Calculated properties

At the ωB97M-V//ωB97X-D3(BJ) level, gaseous Mo(SiCl2I)I3 (remark: the singlet is spin-contaminated, so the true gap may be twice this) shows a ΔEST (singlet minus triplet) of 30.5 kJ mol⁻¹. At the r2SCAN-D4//ωB97X-D3(BJ) level, gaseous Mo(C2H5)2Cl2 (remark: the singlet is spin-contaminated, so the true gap may be twice this) shows a ΔEST (singlet minus triplet) of 45.8 kJ mol⁻¹. According to r2SCAN-D4//ωB97X-D3(BJ), gaseous Pt(NH2)F5 (remark: the singlet is spin-contaminated, so the true gap may be twice this; strong spin-orbit coupling is left out) has a ΔEST (singlet minus triplet) of 6.9 kJ mol⁻¹. At the PW6B95-D3(BJ)//ωB97X-D3(BJ) level, gaseous RhH(OH)Cl3 (remark: a species has a lower, rearranged form) shows a ΔEST (singlet minus triplet) of 17.7 kJ mol⁻¹. According to ωB97M-V//ωB97X-D3(BJ), gaseous Mo(SiH3)CpCl2 (remark: the singlet is spin-contaminated, so the true gap may be twice this) has a ΔEST (singlet minus triplet) of 12.9 kJ mol⁻¹. At the ωB97M-V//ωB97X-D3(BJ) level, gaseous NiH(Me-amd) (Me-amd: N,N'-dimethylacetamidinate) (remark: the singlet is spin-contaminated, so the true gap may be twice this) shows a ΔEST (singlet minus triplet) of 22.7 kJ mol⁻¹. At the r2SCAN-D4//ωB97X-D3(BJ) level, gaseous RhClF2 (remark: the singlet is spin-contaminated, so the true gap may be twice this) shows a ΔEST (singlet minus triplet) of 34.9 kJ mol⁻¹. According to ωB97M-V//ωB97X-D3(BJ), gaseous CuO(hfac) (hfac: hexafluoroacetylacetonate) (remark: the singlet is spin-contaminated, so the true gap may be twice this) has a ΔEST (singlet minus triplet) of 25.9 kJ mol⁻¹.